Calculated properties

Calculations on Cu2Th5P2O8 (space group I4/mmm, no. 139) with r2SCAN yield a heat of formation of -3.24 eV atom⁻¹.
Calculations on β-W-type Nb3In with r2SCAN yield a formation energy with respect to competing phases of 33 meV atom⁻¹ and a Fermi-level density of states of 1.62 per eV per atom.
With r2SCAN, we obtain for Sb2SeS2 (space group P3m1, no. 156) an electronic contribution to the dielectric constant of 14.84, a lowest Γ-point optical vibrational wavenumber of 44 1/cm, a highest Γ-point phonon frequency including LO–TO splitting of 271 1/cm and a mean polar phonon frequency of 62 1/cm.
With r²SCAN+rVV10, we obtain for ZnHfS3 (space group Cmc21, no. 36) a crystallographic density D_x of 5.27 g/cc, a formation energy with respect to competing phases of 108 meV atom⁻¹ and an E_coh per atom of 4.88 eV atom⁻¹.
With r²SCAN+rVV10, we obtain for AgZr2S3Cl3 (space group P31m, no. 157) an atomic volume of 24.7 Å³ per atom.
With optB86b-vdW, we obtain for Li3Cu6Cl5 (space group P4/mmm, no. 123) a magnetic moment of 0.00 μB per atom.
Calculations on Th2Sc (space group I4/mmm, no. 139) with PBEsol yield a magnetic moment of 0.00 μB per atom.
Calculations on In3SnPSe3 (space group P3m1, no. 156) with rev-vdW-DF2 yield an atomic volume of 29.4 Å³ per atom.
With PBE, we obtain for Ca2Pd (space group Fm-3m, no. 225) a crystallographic density D_x of 3.49 g/cc, a formation energy with respect to competing phases of 57 meV atom⁻¹, an E_coh per atom of 3.00 eV atom⁻¹ and a Fermi-level density of states of 0.39 per eV per atom.
With r2SCAN, we obtain for TaPdAu (space group Ama2, no. 40) an atomic volume of 16.3 Å³ per atom.
With r2SCAN, we obtain for CsBrF (space group I4/mmm, no. 139) an electronic contribution to the dielectric constant of 2.77, a lowest Γ-point optical vibrational wavenumber of 32 1/cm, a highest Γ-point phonon frequency including LO–TO splitting of 280 1/cm, a lowest IR-active phonon frequency of 63 1/cm and a zero-frequency birefringence of 1.89.
With r²SCAN+rVV10, from the optical spectrum, we obtain for PdNb2Te6 (space group C2/m, no. 12) an intraband plasma frequency of 1.94 eV.
With r²SCAN+rVV10, we obtain for TlHCl2 (space group I4/mcm, no. 140) a magnetic moment of 0.00 μB per atom.
With a calculation of effective masses (r²SCAN on HSE06's structure, without spin-orbit coupling), we obtain for WMoTe3Se (space group Pm) (remark: or more) a m_h* along the heaviest direction of 50 m_e.
Calculations on Na12Ti2SiS12 (space group P-421c, no. 114) with LDA yield an atomic volume of 21.1 Å³ per atom.
Calculations on SrCoSi3 (space group I4mm, no. 107) with r2SCAN yield a heat of formation of -0.35 eV atom⁻¹.